Calculated properties

We ran OFR2 on NaCl-type InSe and found that its average volume per atom is 24.6 A^3/atom.
When SrAg2GeS4 (space group I222) is calculated with v2-sregTM, the average electron effective mass is 0.26 mₑ.
When PbZnSSe (space group P6_3mc, no. 186) is calculated with LDA, the hole eff. mass (directional harmonic avg.) is 0.356 mₑ, the polycrystalline shear modulus in the Voigt-Reuss-Hill approximation is 18.56 GPa, the Young's modulus E in the Hill approximation is 49.27 GPa, the elastic tensor component C11 is 87.98 GPa and the elastic tensor component C12 is 39.86 GPa.
When K2ThIBr5 (space group Cm, no. 8) is calculated with r2SCAN+D3(BJ), the ρ_calc is 3.730 g/cm^3, the avg. NN distance rNN is 2.961 Å, the unit-cell parameter a is 8.195 Å, the cell parameter along the b axis is 13.93 Å, the c is 6.540 Å and the lattice angle β of the conventional cell is 94.08 deg.
When Y2LuInO (space group P4/mmm, no. 123) is calculated with PBEsol (remark: doubtful), the electron-phonon coupling strength λ is 0.463.
We ran PET-MAD-S 1.6 (machine-learned potential) on NbVN2 (space group P3m1, no. 156) (remark: without LO-TO splitting) and found that its highest Γ-point phonon frequency is 622 cm-1.
When ordered Sb0.5As2.5Ga2 (space group R3m, no. 160) is calculated with r²SCAN, the density of states within about 0.2 eV of the Fermi energy is 0.341 states/eV per atom.
We ran PBEsol on Hf4AuC2S (space group P-6m2, no. 187) and found that its unit-cell parameter a is 3.299 Å, its c is 12.95 Å, its ρ_calc is 13.16 g/cm^3 and its avg. NN distance rNN is 2.394 Å.